DFT results

A surface N atom (bonded to 5 Ti, and to W of the adsorbate; 0.1 Å below the adsorbate-free surface's top heavy atom) beside the adsorbed product of the step WF5* → WF4* + F* (earlier: WF6 dissociates at its bond to F) on bare TiN(100) (coverage 0.86 per nm²) was studied in PBEsol ΔSCF on r2SCAN+rVV10 geometries (remark: its lab check passed, but had no case like this; the product may have lower forms), where its EB(N 1s) (EF = 0, calibrated to one experimental line) equals 397.86 eV and its XPS chemical shift of N 1s from the substrate component equals 0.43 eV.